Calculated properties

copper scandium gallium oxide (Cu₂ScGaO₄) [P3̄1m, no. 162] by DFT (PBE) => average electron effective mass 0.61 m0
scandium indium aluminum nitride (ScInAlN₃) [P3m1, no. 156] by DFT (PBEsol) => average electron effective mass 0.52 m0
Al₈Se₇S [P3m1, no. 156] by DFT (LDA) => average electron effective mass 0.60 m0
ScGe2SbTe5 [P3m1] by DFT (PBEsol) (remark: doubtful) => average electron effective mass 0.25 m0
Pb2HfTiO6 [P4/mmm] by DFT (r2SCAN) (remark: doubtful) => average electron effective mass 0.80 m0
cubic perovskite cesium cadmium fluoride, under uniaxial strain of +1.2% in the [001] direction by PBE+D3 => average electron effective mass 0.39 m0
gallium aluminum oxide (GaAlO₃) [Pmn2₁, no. 31], biaxially strained by +1% in the (001) plane by DFT (PBEsol) => average electron effective mass 0.39 m0
SnSi₃O₈ [C2, no. 5], under uniaxial strain of +1.5% in the [010] direction by DFT (PBEsol) => average electron effective mass 0.76 m0
cadmium lead oxide (CdPbO₂) [P4mm, no. 99], pressurized to 1 GPa by vdW-DF-C09 => average electron effective mass 0.56 m0
Ga2Al2P3As [Amm2] by PBEsol+D3(BJ) (remark: doubtful: the result may have an error that comes from the set-up or the analysis) => average electron effective mass 0.36 m0
yttrium scandium indium nitride (Y₂ScInN₄) [R3̄m, no. 166] by DFT (r2SCAN) => average electron effective mass 0.43 m0
HAlO₂, ultrathin sheet, in-plane uniaxial ε = +2.4%, ⊥ shortest lattice translation by DFT (PBEsol) => average electron effective mass 0.65 m0
mercury zinc sulfide (HgZnS₂) [Cm, no. 8], biaxially strained by +1.6% in the (001) plane by GLLB-SC => average electron effective mass 0.12 m0
Ge₃SiO₈ [C2, no. 5], biaxially strained by -0.8% in the (010) plane by DFT (r2SCAN) => average electron effective mass 0.51 m0
PbCaZrHfO₆ [F4̄3m, no. 216] by DFT (PBE) => average electron effective mass 0.39 m0
Zn7S4Se3 [R3m], +0.8% biaxial strain in the (0001) plane by DFT (r2SCAN) => average electron effective mass 0.16 m0